Computed values

InGaZnO4 (amorphous, quench rate = 3 K/ps), O atom (bonded to 1 In, 2 Ga and 1 Zn; 3.78 Å from the defect) at an O vacancy (charge +2; the missing O was bonded to 3 Ga; nearest metals Ga at 1.7 Å, Ga at 2.1 Å, Ga at 2.7 Å, Ga at 2.7 Å and In at 3.3 Å) by HSE06 on r²SCAN geometries (remark: such values missed their lab check; a learned potential made the glass; includes a lasting rearrangement of the glass) -> ¹⁷O quadrupole coupling constant (C_Q) -3.02 MHz